DFT results

[MACE-MPA-0 (machine-learned potential)] Zr2HfBa3O9 (Cmmm, no. 65): polycrystalline shear modulus in the Voigt-Reuss-Hill approximation = 89.03 GPa, VRH-averaged elastic modulus E = 223.6 GPa, Poisson's ratio ν_H in the Hill approximation = 0.256, longitudinal acoustic velocity (polycrystalline average) = 6.382 km/s, polycrystalline shear wave velocity = 3.656 km/s, Debye temperature from elastic wave velocities = 487.7 K
[PET-OMat-S (machine-learned potential)] GaIn2AsSb2 (P3m1, no. 156): polycrystalline shear modulus in the Voigt-Reuss-Hill approximation = 21.28 GPa, VRH-averaged elastic modulus E = 54.41 GPa, C11 = 72.78 GPa, C12 = 27.28 GPa, C13 = 22.02 GPa, C33 = 80.13 GPa
[PET-MAD-S 1.6 (machine-learned potential)] ZnS2 (Pa-3): polycrystalline shear modulus in the Voigt-Reuss-Hill approximation = 39.27 GPa, VRH-averaged elastic modulus E = 101.4 GPa, C11 = 118.2 GPa, C12 = 62.07 GPa, C44 = 49.18 GPa, Poisson's ratio ν_H in the Hill approximation = 0.291
[AM05] TiSiO4 (F-43m, no. 216): polycrystalline shear modulus in the Voigt-Reuss-Hill approximation = 25.61 GPa, VRH-averaged elastic modulus E = 71.50 GPa, C11 = 137.1 GPa, C12 = 103.5 GPa, C44 = 33.98 GPa
[MACE-MPA-0 (machine-learned potential)] AlLuSc2O6 (R3, no. 146): polycrystalline shear modulus in the Voigt-Reuss-Hill approximation = 86.14 GPa, VRH-averaged elastic modulus E = 221.2 GPa, C11 = 316.4 GPa, C12 = 144.9 GPa, C13 = 99.67 GPa, C33 = 240.9 GPa
[PET-OMAD-S (machine-learned potential)] Ga6P5As (Cm, no. 8): polycrystalline shear modulus in the Voigt-Reuss-Hill approximation = 43.97 GPa, VRH-averaged elastic modulus E = 110.5 GPa, Poisson's ratio ν_H in the Hill approximation = 0.256, empirical-model Hv = 6.640 GPa, longitudinal acoustic velocity (polycrystalline average) = 5.538 km/s, polycrystalline shear wave velocity = 3.171 km/s
[PET-MAD-S 1.6 (machine-learned potential)] Ga4SbAs3 (P-43m): polycrystalline shear modulus in the Voigt-Reuss-Hill approximation = 38.13 GPa, VRH-averaged elastic modulus E = 94.19 GPa, C11 = 94.57 GPa, C12 = 41.58 GPa, C44 = 48.67 GPa, Poisson's ratio ν_H in the Hill approximation = 0.235
[MACE-MPA-0 (machine-learned potential)] NiMnFe2 (P3m1, no. 156): polycrystalline shear modulus in the Voigt-Reuss-Hill approximation = 72.96 GPa, VRH-averaged elastic modulus E = 186.8 GPa, C11 = 259.2 GPa, C12 = 122.2 GPa, C13 = 48.08 GPa, C33 = 318.4 GPa
[MACE-MPA-0 (machine-learned potential)] PbMnBaSb (Imm2, no. 44): polycrystalline shear modulus in the Voigt-Reuss-Hill approximation = 14.83 GPa, VRH-averaged elastic modulus E = 39.07 GPa
[PBE] C7Si (P3m1, no. 156): polycrystalline shear modulus in the Voigt-Reuss-Hill approximation = 334.0 GPa, VRH-averaged elastic modulus E = 751.0 GPa, C11 = 789.8 GPa, C12 = 90.99 GPa, C13 = 68.60 GPa
[PET-OMat-S (machine-learned potential)] Ag3Ni3Sn2 (Pm): polycrystalline shear modulus in the Voigt-Reuss-Hill approximation = 21.72 GPa, VRH-averaged elastic modulus E = 60.82 GPa
[SevenNet-l3i5 (machine-learned potential)] Nb4Ta2Se15 (Cm, no. 8): polycrystalline shear modulus in the Voigt-Reuss-Hill approximation = 17.32 GPa, VRH-averaged elastic modulus E = 45.32 GPa, Poisson's ratio ν_H in the Hill approximation = 0.308, longitudinal acoustic velocity (polycrystalline average) = 3.350 km/s, polycrystalline shear wave velocity = 1.765 km/s, Debye temperature from elastic wave velocities = 195.2 K
[MACE-MPA-0 (machine-learned potential)] LaO (Fm-3m, no. 225): polycrystalline shear modulus in the Voigt-Reuss-Hill approximation = 64.54 GPa, VRH-averaged elastic modulus E = 171.0 GPa, C11 = 269.3 GPa, C12 = 109.9 GPa, C44 = 56.02 GPa, Poisson's ratio ν_H in the Hill approximation = 0.325
[PET-OMat-S (machine-learned potential)] Mo3NbSi3Ge (Pm, no. 6): polycrystalline shear modulus in the Voigt-Reuss-Hill approximation = 75.48 GPa, VRH-averaged elastic modulus E = 199.1 GPa
[PBE] ordered AlP0.5As0.5 (P-4m2, no. 115): polycrystalline shear modulus in the Voigt-Reuss-Hill approximation = 43.42 GPa, VRH-averaged elastic modulus E = 109.2 GPa, C11 = 141.4 GPa, C12 = 28.80 GPa, C13 = 54.83 GPa
[MACE-MPA-0 (machine-learned potential)] Ga5InAs5Sb (P3m1, no. 156): polycrystalline shear modulus in the Voigt-Reuss-Hill approximation = 26.59 GPa, VRH-averaged elastic modulus E = 68.41 GPa, C11 = 87.98 GPa, C12 = 39.91 GPa, C13 = 26.61 GPa, C33 = 119.9 GPa
[SevenNet-l3i5 (machine-learned potential)] SnCu2SiO4 (P-3m1, no. 164): polycrystalline shear modulus in the Voigt-Reuss-Hill approximation = 30.49 GPa, VRH-averaged elastic modulus E = 85.42 GPa, C11 = 151.3 GPa, C12 = 98.72 GPa, C13 = 156.2 GPa, C33 = 377.8 GPa
[GFN1-xTB (tight binding)] Ge: polycrystalline shear modulus in the Voigt-Reuss-Hill approximation = 33.93 GPa, VRH-averaged elastic modulus E = 87.53 GPa, C11 = 105.2 GPa, C12 = 51.60 GPa, C44 = 39.72 GPa, Poisson's ratio ν_H in the Hill approximation = 0.290 [observed: shear modulus = 54.8 GPa, Young's modulus = 137.1 GPa (diamond, single crystal, in the (111) plane), C11 = 126 GPa (diamond structure, 298 K), C12 = 48.3 GPa (single crystal, 298 K, adiabatic), C44 = 66.66 GPa (single crystal, 298 K), Poisson's ratio = 0.278 (close to -s12/s11, cube-axis value)]
[MACE-MPA-0+D3(BJ) (machine-learned potential)] ZrGeO4 (Pmn21, no. 31): polycrystalline shear modulus in the Voigt-Reuss-Hill approximation = 90.52 GPa, VRH-averaged elastic modulus E = 236.0 GPa, Poisson's ratio ν_H in the Hill approximation = 0.304, longitudinal acoustic velocity (polycrystalline average) = 7.594 km/s, polycrystalline shear wave velocity = 4.032 km/s, Debye temperature from elastic wave velocities = 597.4 K
[MACE-MPA-0 (machine-learned potential)] hcp Au (P63/mmc): polycrystalline shear modulus in the Voigt-Reuss-Hill approximation = 23.01 GPa, VRH-averaged elastic modulus E = 65.35 GPa, energy relative to fcc = 6.75 meV atom⁻¹, Poisson's ratio ν_H in the Hill approximation = 0.420, longitudinal acoustic velocity (polycrystalline average) = 3.039 km/s, polycrystalline shear wave velocity = 1.128 km/s [observed: Au (Fm-3m): transverse speed of sound = 1200 m/s (293 K, hard drawn); Au (fcc, Fm-3m): shear modulus = 28 GPa (polycrystal), Young's modulus = 82.7 GPa, Poisson's ratio = 0.42; Au (phase not stated): longitudinal speed of sound = 3.24 km/s (bulk (plate) velocity)]
[SevenNet-l3i5 (machine-learned potential)] VTa4N5 (I4/m, no. 87): polycrystalline shear modulus in the Voigt-Reuss-Hill approximation = 70.46 GPa, VRH-averaged elastic modulus E = 197.3 GPa, C11 = 433.0 GPa, C12 = 325.1 GPa, C13 = 221.3 GPa, C33 = 558.7 GPa
[SevenNet-l3i5 (machine-learned potential)] AlTiBi2O6 (P4/mmm, no. 123): polycrystalline shear modulus in the Voigt-Reuss-Hill approximation = 61.49 GPa, VRH-averaged elastic modulus E = 165.8 GPa, C11 = 278.2 GPa, C12 = 134.3 GPa, C13 = 135.2 GPa, C33 = 272.2 GPa
[r²SCAN] zinc-blende SiC: polycrystalline shear modulus in the Voigt-Reuss-Hill approximation = 204.4 GPa, VRH-averaged elastic modulus E = 471.8 GPa, relative total energy (P63mc phase taken as zero) = 0.15 meV atom⁻¹, Poisson's ratio ν_H in the Hill approximation = 0.154, empirical-model Hv = 30.87 GPa [observed: shear modulus = 168.3 GPa (β, cubic), Young's modulus = 450 GPa (polycrystal, CVD, average of commercial grades), Poisson's ratio = 0.14 (3C (β)), microindentation hardness = 2500 kgf/mm² (β, cubic)]
[SevenNet-l3i5 (machine-learned potential)] CuAu-ordered InAgSe2: polycrystalline shear modulus in the Voigt-Reuss-Hill approximation = 13.18 GPa, VRH-averaged elastic modulus E = 35.97 GPa, C11 = 69.40 GPa, C12 = 26.80 GPa, C13 = 37.93 GPa, C33 = 55.20 GPa
[MACE-MPA-0 (machine-learned potential)] Ge3N4 (I-43d, no. 220): polycrystalline shear modulus in the Voigt-Reuss-Hill approximation = 90.08 GPa, VRH-averaged elastic modulus E = 231.7 GPa, C11 = 253.2 GPa, C12 = 144.0 GPa, C44 = 126.0 GPa [observed: Ge3N4 (γ, spinel, Fd-3m): shear modulus = 141 GPa (nanoindentation)]
[MACE-MPA-0+D3(BJ) (machine-learned potential)] ordered AlSe0.5S0.5 (P-6m2, no. 187): polycrystalline shear modulus in the Voigt-Reuss-Hill approximation = 22.59 GPa, VRH-averaged elastic modulus E = 56.56 GPa, C11 = 99.42 GPa, C12 = 32.69 GPa, C13 = 14.67 GPa, C33 = 47.63 GPa
[MACE-MPA-0 (machine-learned potential)] Sn2PbBaO6 (P4/mmm, no. 123): polycrystalline shear modulus in the Voigt-Reuss-Hill approximation = 79.00 GPa, VRH-averaged elastic modulus E = 198.8 GPa, C11 = 241.8 GPa, C12 = 85.86 GPa, C13 = 82.46 GPa, C33 = 248.2 GPa
[PBEsol] NaCl-type BaSe: polycrystalline shear modulus in the Voigt-Reuss-Hill approximation = 22.80 GPa, VRH-averaged elastic modulus E = 57.56 GPa, C11 = 93.53 GPa, C12 = 13.78 GPa, C44 = 15.40 GPa
[PBEsol] SnPb2S3 (P-3m1, no. 164) (remark: doubtful): polycrystalline shear modulus in the Voigt-Reuss-Hill approximation = 33.57 GPa, VRH-averaged elastic modulus E = 85.01 GPa, C11 = 103.0 GPa, C12 = 31.20 GPa, C13 = 47.38 GPa, C33 = 87.54 GPa
[PET-OMat-S (machine-learned potential)] PdPtSi (P-43m, no. 215): polycrystalline shear modulus in the Voigt-Reuss-Hill approximation = 30.83 GPa, VRH-averaged elastic modulus E = 87.25 GPa, ω_max(Γ) of the simulation cell = 353.4 cm-1, energy per atom referenced to the F-43m atomic arrangement = 4.180 meV atom⁻¹, Poisson's ratio ν_H in the Hill approximation = 0.415, longitudinal acoustic velocity (polycrystalline average) = 4.279 km/s
[PET-OMat-S (machine-learned potential)] RbAu3BrICl2 (P4/mmm) (remark: doubtful: it relaxed to a cell whose proportions differ from the given one's by over 8%): polycrystalline shear modulus in the Voigt-Reuss-Hill approximation = 5.19 GPa, VRH-averaged elastic modulus E = 14.14 GPa, C11 = 77.29 GPa, C12 = 42.25 GPa, C13 = 5.00 GPa, C33 = 4.64 GPa
[SevenNet-0 (machine-learned potential)] Zr3Au4 (R-3): polycrystalline shear modulus in the Voigt-Reuss-Hill approximation = 17.62 GPa, VRH-averaged elastic modulus E = 50.72 GPa, C11 = 166.4 GPa, C12 = 137.3 GPa, C13 = 118.1 GPa, C33 = 169.8 GPa